We ran LAK on r2SCAN geometries on an O atom (bonded to 2 In and 2 Zn; 3.68 Å from the defect) at an O vacancy holding one H (charge -1; as H on metal; the missing O was bonded to 3 In and 1 Zn; nearest metals Zn at 1.5 Å, Zn at 1.7 Å, Zn at 1.8 Å, Zn at 2.4 Å and Zn at 3.2 Å) in amorphous InGaZnO4 (remark: such values missed their lab check; a learned potential made the glass; metals trap two of the electrons, and in HSE06 such forms are almost never as stable as charge +1; includes a lasting rearrangement of the glass) and found that its ¹⁷O QCC (C_Q) is 2.58 MHz.